DFT results

VSnSe4, two-dimensional (2D) nanosheet, uniaxially strained in-plane by -2%, normal to a shortest lattice vector by PBEsol (remark: doubtful) => spin polarisation in the vicinity of the Fermi level 39.53 %, largest on-site spin moment 0.632 μ_B
Ba2SrIrO6 (Fm-3m, no. 225) by PBEsol (remark: not the ground state) => spin polarisation in the vicinity of the Fermi level 28.42 %
FeAg (Cmmm, no. 65) by PBE (remark: doubtful) => spin polarisation in the vicinity of the Fermi level -62.63 %
RhPt2Pd2Au3 (P2/m, no. 10), under biaxial strain of -1% in the (001) plane by PBE (remark: doubtful: the k-mesh, or the interpolation on it, may be too coarse) => spin polarisation in the vicinity of the Fermi level -6.48 %, largest on-site spin moment 0.421 μ_B
tetragonal Ruddlesden–Popper La4Ni3O10, under biaxial strain of -1.6% in the (001) plane by PBEsol (remark: doubtful) => spin polarisation in the vicinity of the Fermi level -1.29 %, largest on-site spin moment 0.100 μ_B
CoAgCu6 (P4/mmm, no. 123), under biaxial strain of -2% in the (001) plane by PBE => spin polarisation in the vicinity of the Fermi level -59.64 %, largest on-site spin moment 1.387 μ_B, total energy per atom referenced to zero strain 5.440 meV per atom
Mn3NiN (Pm-3m) by PBEsol => spin polarisation in the vicinity of the Fermi level 2.98 %, largest on-site spin moment 1.849 μ_B
cubic perovskite BaRuO3 (Pm-3m) by r²SCAN => spin polarisation in the vicinity of the Fermi level -54.23 %
SrCaRu2O6 (P4/mmm) by revPBE => spin polarisation in the vicinity of the Fermi level 2.94 %
VReTe4 (P-6m2, no. 187), at a pressure of 3 GPa by PBE => spin polarisation in the vicinity of the Fermi level -25.14 %, largest on-site spin moment 1.025 μ_B
V4AlS8 (F-43m, no. 216) by PBE (remark: doubtful: the average over energy may be far from the value at the Fermi level itself, and can even change the other way) => spin polarisation in the vicinity of the Fermi level -27.91 %
CaRuO2Se (P4/mmm, no. 123) by PBE (remark: doubtful) => spin polarisation in the vicinity of the Fermi level 17.31 %, largest on-site spin moment 0.382 μ_B